| crystal | symmetry | system | method | softest optical mode frequency at q = 0 (negative if unstable) [cm^-1] |
|---|---|---|---|---|
| hexagonal TiGe | #187 | with the lattice vectors of SnGe | PET-OMat-S (machine-learned potential) | -46.15 |
| rhombohedral Pb6Sn3Si | #160 | - | DFT (r2SCAN) | 16.28 |